Computed values

r²SCAN+rVV10 predicts that P63/mmc InSe(0001) on Cmcm Ta3N5(001) has a work of separation of 0.45 J/m², a shortest distance across of 2.95 Å and an interface dipole of -0.43 eV. r²SCAN with HSE06 band edges gives Si (110) with a Zr2Si overlayer, with Sn segregated at the interface (remark: this method failed its lab check) an electron barrier of 0.33 eV and a hole barrier of 0.79 eV. r²SCAN+rVV10 with HSE06 band edges gives Pm-3m SrTiO3 (100) covered by Fm-3m Ag (100) (remark: this method failed a lab check: a barrier's change between two metals on one substrate) an electron barrier of 0.20 eV and a hole barrier of 3.13 eV. r²SCAN+rVV10 gives C2/m NbSb2(001) on Cc Cu2GeS3(010) (remark: this method failed a lab check: work of separation) a work of separation of 2.34 J/m². r²SCAN+rVV10 with HSE06 band edges gives the Ag (001)/Ga2O3 (0001) (corundum type) interface an electron barrier of 1.47 eV. r²SCAN+rVV10 gives P42/n Nb3Si (100) on Fd-3m LaNi2 (100) a work of separation of 3.67 J/m² and a shortest distance across of 2.36 Å. a dielectric-dependent hybrid+SOC predicts that the NaxAg1−xSbO3 (x = 0.5)/SrTiO3 heterojunction grown on SrTiO3(001) has a hole barrier from the first layer into the second of 0.183 eV, a calculated first layer's gap of 1.577 eV and a calculated second layer's gap of 3.447 eV. r²SCAN+rVV10 predicts that Ima2 Sr2In2O5(100) on R-3m KYS2(10-14) has a work of separation of 1.34 J/m², a shortest distance across of 2.14 Å and an interface dipole of 0.03 eV. r²SCAN+rVV10 predicts that C2/m Lu2Si2O7 (110) on P-1 Mg2V2O7 (001) has a work of separation of 2.10 J/m², a shortest distance across of 2.15 Å and an interface dipole of -0.17 eV. r²SCAN+rVV10 with HSE06 band edges predicts that R-3 SbI3 (0001) covered by I4/mcm CoSn2 (100) (remark: this method failed a lab check: a barrier's change between two metals on one substrate) has an electron barrier of 0.29 eV and a hole barrier of 1.90 eV. r²SCAN gives S in place of Ge or Si at the interface of Si0.75Ge0.25 on Si(001) (1.69×10¹⁴ per cm²) (remark: the alloy is an ordered stand-in) an energy relative to the main interface site (in place of Si, in the interior of Si) of 0.06 eV, an energy relative to the main interface site (in place of Si, in the sixth atomic layer of Si) of 0.06 eV, an energy relative to the main interface site (in place of Si, in the third atomic layer of Si) of 0.05 eV, an energy relative to the main interface site (in place of Si, in the second atomic layer of Si) of 0.05 eV, an energy relative to the main interface site (in place of Si, in the first atomic layer of Si) of 0.11 eV and an energy relative to the main interface site (in place of Si, in the first atomic layer of Si0.75Ge0.25) of 0.05 eV. a dielectric-dependent hybrid+SOC predicts that the SrxPb1−xSnO3 (x = 0.5)/SrZrxTi1−xO3 (x = 0.5) heterojunction grown on SrZr0.5Ti0.5O3(001) has a hole barrier from the first layer into the second of 0.675 eV, a calculated first layer's gap of 3.359 eV and a calculated second layer's gap of 4.598 eV. r²SCAN gives Pd2B on AlN(10-10) an interface energy of 1.50 J/m². r²SCAN+rVV10 gives P42/mnm MnO2 (110) on P-4m2 InGaSb2 (100) [zincblende (110)] a work of separation of 1.54 J/m², a shortest distance across of 1.88 Å and an interface dipole of 2.22 eV. HSE06+SOC gives GaAs0.5625P0.4375/Al0.3125Ga0.6875As on GaAs(110) an electron barrier from the first layer into the second of 0.100 eV, a hole barrier from the first layer into the second of 0.028 eV, a calculated first layer's gap of 1.591 eV and a calculated second layer's gap of 1.719 eV. r²SCAN predicts that the interface between crystalline Cr3Ir and a-Al2O3, with 7 O/nm² at the interface (remark: a learned potential made the glass; this method failed its lab check) has an effective work function of 5.394 eV.